When LuCuCd2Se4 (R3m, No. 160) is calculated with r2SCAN+rVV10, the total magnetic moment per atom is 0.0 Bohr magnetons per atom.